Ru$_{36}$Si$_{24}$N$_{40}$ with an amorphous structure, prepared by the melt-quenching technique by DFT-PBEsol (remark: some light atoms bonded to each other; its elements have begun to separate, so it may depend on the cell's size; not fully relaxed; a learned potential made the glass) -> typical nearest-neighbor distance r$_{NN}$ among Si atoms 2.83 angstrom, typical distance from Si to its nearest Ru neighbor 2.43 angstrom, typical distance from Si to its nearest N neighbor 1.73 angstrom, typical nearest-neighbor distance r$_{NN}$ among Ru atoms 2.60 angstrom, typical distance from Ru to its nearest N neighbor 1.96 angstrom, typical nearest-neighbor distance r$_{NN}$ among N atoms 2.67 angstrom